Calculated properties

Al₂SiO₅ (space group #15) by r2SCAN meta-GGA (remark: doubtful: it includes the strain energy of another functional's geometry) => energy difference ΔE with respect to the P1̄ phase 82.96 meV/atom